First-principles data

[r2SCAN with spin–orbit coupling] lapieite (CuNiSbS3), n-type carriers (remark: The undoped crystal's own electrons and holes change the coefficient by 10 μV/K or more up to 10¹⁹ per cm³ at 600 K and up to 10²⁰ at 900 K, and the second set's often at heavier doping and lower temperature too. Those values, of which some even have their sign reversed, hang on the gap, and on giving electrons and holes the same relaxation time. r2SCAN usually makes a gap too narrow. HSE06 gives these bands a gap of 1.39 eV): Seebeck coefficient at 600 K and a carrier concentration of 1e+18 cm⁻³ = -99 uV/K, Seebeck coefficient at 600 K and a carrier concentration of 1e+19 cm⁻³ = -432 uV/K, Seebeck coefficient at 600 K and a carrier concentration of 1e+20 cm⁻³ = -309 uV/K, Seebeck coefficient at 600 K and a carrier concentration of 1e+21 cm⁻³ = -138 uV/K
[HSE06 with spin–orbit coupling] Ba1 Bi6 O20 P4 (P-1), n-type carriers: Seebeck coefficient at 600 K and a carrier concentration of 1e+18 cm⁻³ = -727 uV/K, Seebeck coefficient at 600 K and a carrier concentration of 1e+19 cm⁻³ = -528 uV/K, Seebeck coefficient at 600 K and a carrier concentration of 1e+20 cm⁻³ = -329 uV/K, Seebeck coefficient at 600 K and a carrier concentration of 1e+21 cm⁻³ = -126 uV/K